Computed values

GGA-PBEsol run on B8 magnesium telluride, +2% [112̄0] uniaxial strain finished: computed band-gap energy = 0.78 eV; vs expt.: unstrained MgTe (phase not stated): band gap = 3.6 eV
GGA-PBEsol run on Co2Pd3Fe (space group Pmm2), -1.5% uniaxial strain along [001] finished: net magnetic moment μ = 1.27 μB per atom
TM run on HfSnPtTe6 (space group P3m1), at 1.5 GPa finished: D(E) averaged from about 0.2 eV below to about 0.2 eV above E_F = 0.341 states/eV per atom
HSE run on Cu3Au-type Pt₃Sn, +1.8% [110]/[001] shear strain finished: D(E) averaged from about 0.2 eV below to about 0.2 eV above E_F = 0.218 states/eV per atom, mean magnitude of the group velocity on the Fermi surface = 3.865 10⁵ m/s, strain energy E_s = 1.502 meV/atom, stress in shear = 1.649 GPa
r²SCAN run on KSnAs (space group P63mc), +2% biaxial strain in the (10-10) plane finished: CBM effective mass = 0.11 m0
rVV10 run on C6H10Cl4N4Pt (space group P-1), at 0.5 GPa finished: CBM effective mass = 2.45 m0
WC run on orthorhombic Ta-Nb-W compound TaNb₂W₅ (space group Fmmm, orthorhombic) finished: D(E) averaged from about 0.4 eV below to about 0.4 eV above E_F = 0.530 states/eV per atom
MS-B86bl run on monoclinic manganese iridium oxide (MnIrO₄) (space group C2/m, monoclinic) (remark: doubtful) finished: net magnetic moment μ = 0.35 μB per atom
EAM (force field) run on orthorhombic Ti-Mo compound Ti₃Mo₅ (space group Cmmm, orthorhombic) finished: cell volume per atom = 16.2 Å^3/atom
mTASK run on ScGeBiTe₄, 2D sheet, isotropic in-plane strain of +0.5% finished: CBM effective mass = 0.53 m0
MACE-MPA-0 (machine-learned potential) run on rhombohedral Co-Pd-Cu compound CoPd₂Cu₄ (space group R3m, rhombohedral) finished: cell volume per atom = 13.1 Å^3/atom
r²SCAN run on monoclinic CdAlInS₂Te₂ (space group C2, monoclinic) finished: CBM effective mass = 0.21 m0